Simulation summary

At the HSE06 level, a Ga vacancy near the interface of Al2O3 on Ga-terminated GaAs(001) (9.0 Å into the GaAs from interface 2, the lower cation-terminated (001) face of GaAs against Al2O3, at a site bonded to 4 As) (remark: one site in one model; the defect moves or rebonds away from this site; not converged with the cell's size; this method missed its lab check; includes rebonding) shows a mass-weighted displacement ΔQ between the charge states (+1/-2) of 20.3 amu^½ Å.